Calculated properties

[hybrid DFT (HSE06)] tetragonal Ni4FeMn5 (P4/m), neutral manganese-on-nickel antisite, 30-atom supercell: total spin magnetic moment of the cell = 80 μB, maximum local spin moment = 3.957 μB
[DFT (r2SCAN)] monoclinic ZnBeSe2 (Cm), neutral interstitial copper atom, 32-atom supercell: total spin magnetic moment of the cell = 1 μB, maximum local spin moment = 0.141 μB
[rVV10] trigonal GaIn2Se2S (P3m1), bromine atom occupying a selenium lattice site (site 2 of 4), 1 out of 16 (remark: doubtful): total spin magnetic moment of the cell = 0.333 μB, maximum local spin moment = 0.043 μB
[PBEsol+U] 2H-zinc selenide, bismuth atom occupying a selenium lattice site, 1 out of 18: total spin magnetic moment of the cell = 0.921 μB, maximum local spin moment = 0.245 μB
[r2SCAN+rVV10] trigonal magnesium orthosilicate (P-3m1), zinc atom occupying a silicon lattice site, 1 out of 6: total spin magnetic moment of the cell = 2 μB, maximum local spin moment = 0.479 μB
[mTASK] orthorhombic Cs2As3 (Fmmm), lead atom occupying an arsenic lattice site (site 2 of 2), 1 out of 18: total spin magnetic moment of the cell = 1.002 μB, maximum local spin moment = 0.204 μB
[hybrid DFT (HSE06)] rhombohedral ordered Cs2S0.5Se0.5 (R-3m), chlorine atom occupying a sulfur lattice site, 1 out of 4 (remark: doubtful): total spin magnetic moment of the cell = 1 μB
[MS-B86bl] In6GaPAs6 (Cm), Sn substituting for As (site 2 of 6), 1 in 18 (remark: doubtful: the moment doesn't fit the electron count, so bands are partly filled on this k-mesh): total spin magnetic moment of the cell = 0.614 μB, maximum local spin moment = 0.089 μB
[DFT (r2SCAN)] rh-indium oxide, gold atom occupying an indium lattice site, dopant: Au, 3.57%: total spin magnetic moment of the cell = 2 μB, maximum local spin moment = 0.886 μB
[DFT (LDA)] trigonal vanadium(II) bromide (P-3m1), neutral native bromine interstitial, 27-atom supercell (remark: not the ground state): total spin magnetic moment of the cell = 26 μB, maximum local spin moment = 2.547 μB
[BEEF-vdW] CoAuF6, nickel atom occupying a cobalt lattice site in a sheet, 1 out of 4: total spin magnetic moment of the cell = 13 μB, maximum local spin moment = 2.986 μB
[r2SCAN+rVV10] monoclinic cobalt metagermanate, gallium atom occupying a germanium lattice site, 1 out of 8: total spin magnetic moment of the cell = 25 μB, maximum local spin moment = 2.757 μB
[hybrid DFT (HSE06)] orthorhombic FeLiCsS2 (Cmme), phosphorus atom occupying a sulfur lattice site, 1 out of 12: total spin magnetic moment of the cell = 23 μB, maximum local spin moment = 3.523 μB
[vdW-DF-cx] cubic strontium titanate, iridium atom occupying a titanium lattice site, 1 out of 8: total spin magnetic moment of the cell = 1 μB, maximum local spin moment = 0.550 μB
[GAM] In3GaN4 (P-4m2), neutral In vacancy (site 1 of 2), 32-atom cell: total spin magnetic moment of the cell = 3.001 μB, maximum local spin moment = 0.605 μB
[DFT (LDA)] post-perovskite MgGeO3 (Cmcm), Nb substituting for Ge, 1 in 6: total spin magnetic moment of the cell = 0.958 μB, maximum local spin moment = 0.592 μB